a learned potential, on slabs that it relaxed and DFT didn't predicts that Sc4C2PI [P-6m2] has a share of the equilibrium shape on its main form of face, from slabs that a learned potential relaxed and DFT didn't of 66 %, an elongation of the equilibrium shape, from slabs that a learned potential relaxed and DFT didn't of 1 and a sphericity of the equilibrium shape, from slabs that a learned potential relaxed and DFT didn't of 0.69.